Simulation summary

| Compound | Symmetry | System | measured | Method | Result |
|---|---|---|---|---|---|
| BaCdO2 | P3121 | - | - | r2SCAN | D_calc 5.97 g/cm3; signed distance to the hull of all other phases (positive above) 65 meV/atom; cohesive energy per atom 4.19 eV atom⁻¹ |
| Cs4MgCl6 | R-3c | - | - | r2SCAN+rVV10 | D_calc 3.38 g/cm3; signed distance to the hull of all other phases (positive above) 21 meV/atom; cohesive energy per atom 3.49 eV atom⁻¹ |
| Ba2LuBiO6 | R-3 | - | - | r2SCAN+rVV10 | D_calc 8.17 g/cm3; signed distance to the hull of all other phases (positive above) -107 meV/atom; cohesive energy per atom 5.62 eV atom⁻¹ |
| BiCl3 | Pnma | no spin | BiCl3 (Pna21): density 4.75 g/cm³ (printed as specific gravity); BiCl3 (phase not stated): cohesive energy 2.47 eV per atom (heats of formation) | r2SCAN | D_calc 4.72 g/cm3; cohesive energy per atom 2.68 eV atom⁻¹ |
| Au4SnP10 | R3m | - | - | r2SCAN | D_calc 6.88 g/cm3; signed distance to the hull of all other phases (positive above) 1 meV/atom; cohesive energy per atom 3.52 eV atom⁻¹; total density of states (TDOS) at E_F 0.03 per eV per atom |
| Zr7Pd3 | P4/mmm | - | Zr0.7Pd0.3 (alloy, amorphous): density 7.86 g/cm³ | r2SCAN | D_calc 7.84 g/cm3; signed distance to the hull of all other phases (positive above) 6 meV/atom; cohesive energy per atom 5.65 eV atom⁻¹; total density of states (TDOS) at E_F 0.67 per eV per atom |
| Ti16Sn3WO40 | P1 | - | - | r2SCAN | D_calc 5.01 g/cm3; signed distance to the hull of all other phases (positive above) 36 meV/atom; cohesive energy per atom 6.45 eV atom⁻¹; total density of states (TDOS) at E_F 0.12 per eV per atom |
| Sr9Ni7O21 | R-3c | - | - | r2SCAN+U | D_calc 5.49 g/cm3; signed distance to the hull of all other phases (positive above) 3 meV/atom |
| strontium imide (SrNH) | Pnma | - | - | r2SCAN+rVV10 | D_calc 4.16 g/cm3; signed distance to the hull of all other phases (positive above) -129 meV/atom; cohesive energy per atom 3.90 eV atom⁻¹ |
| DyCu2Ge2 | I4/mmm | - | - | r2SCAN | D_calc 8.72 g/cm3; signed distance to the hull of all other phases (positive above) -42 meV/atom; total density of states (TDOS) at E_F 0.22 per eV per atom |
| Co3Ir2 | C2/m | - | - | r2SCAN | D_calc 14.92 g/cm3; signed distance to the hull of all other phases (positive above) 68 meV/atom; cohesive energy per atom 5.62 eV atom⁻¹; total density of states (TDOS) at E_F 1.07 per eV per atom |
| SrLa4Sn15 | P4/mmm | no spin | - | r2SCAN | D_calc 7.24 g/cm3; cohesive energy per atom 3.84 eV atom⁻¹; total density of states (TDOS) at E_F 0.608 per eV per atom |
| KInSb | P63/mmc | no spin | - | r2SCAN+rVV10 | D_calc 4.24 g/cm3; cohesive energy per atom 2.45 eV atom⁻¹; total density of states (TDOS) at E_F 0.012 per eV per atom |
| PbFeO(BO3) | Pnma | - | - | r2SCAN+rVV10 | D_calc 6.51 g/cm3; signed distance to the hull of all other phases (positive above) 15 meV/atom; cohesive energy per atom 5.62 eV atom⁻¹ |
| Nb3Ir | Pm-3n | - | density 11.52 g/cm³ | r2SCAN | D_calc 11.46 g/cm3; signed distance to the hull of all other phases (positive above) -115 meV/atom; cohesive energy per atom 7.07 eV atom⁻¹; total density of states (TDOS) at E_F 0.54 per eV per atom |
| Cu2CdSnTe4 | I-42m | - | density 6.1318 g/cm³ (tetragonal, calculated from lattice parameters, X-ray diffraction) | r2SCAN | D_calc 5.96 g/cm3; signed distance to the hull of all other phases (positive above) 10 meV/atom; cohesive energy per atom 2.92 eV atom⁻¹ |
| Ti2Ni3Ir3 | P4mm | - | - | r2SCAN+rVV10 | D_calc 13.69 g/cm3; signed distance to the hull of all other phases (positive above) 42 meV/atom; cohesive energy per atom 6.51 eV atom⁻¹; total density of states (TDOS) at E_F 0.58 per eV per atom |
| cubic indium(III) phosphide | F-43m | - | density 4.79 g/cm³ (300 K), cohesive energy 155.7 kcal/mol (298 K) | r2SCAN+rVV10 | D_calc 4.75 g/cm3; signed distance to the hull of all other phases (positive above) -251 meV/atom; cohesive energy per atom 3.45 eV atom⁻¹ |
| Zr4N | Cmce | - | - | r2SCAN | D_calc 6.44 g/cm3; signed distance to the hull of all other phases (positive above) -2 meV/atom; cohesive energy per atom 6.34 eV atom⁻¹; total density of states (TDOS) at E_F 0.55 per eV per atom |
| Y3HfO6 | P21/m | - | - | PBEsol | D_calc 7.01 g/cm3; signed distance to the hull of all other phases (positive above) 167 meV/atom; total density of states (TDOS) at E_F 0.08 per eV per atom |
| Na2MgTe2 | Ibam | - | - | r2SCAN | D_calc 3.46 g/cm3; signed distance to the hull of all other phases (positive above) 17 meV/atom; cohesive energy per atom 2.77 eV atom⁻¹ |
| TlNiS | P21/c | - | - | LDA | D_calc 8.55 g/cm3; signed distance to the hull of all other phases (positive above) 59 meV/atom; total density of states (TDOS) at E_F 0.18 per eV per atom |
| Hf2GaSi | P21/m | - | - | r2SCAN | D_calc 10.68 g/cm3; signed distance to the hull of all other phases (positive above) -19 meV/atom; cohesive energy per atom 5.81 eV atom⁻¹; total density of states (TDOS) at E_F 0.38 per eV per atom |
| Ru3Ir5 | I-4m2 | - | - | r2SCAN | D_calc 18.85 g/cm3; signed distance to the hull of all other phases (positive above) -1 meV/atom; cohesive energy per atom 6.84 eV atom⁻¹; total density of states (TDOS) at E_F 0.82 per eV per atom |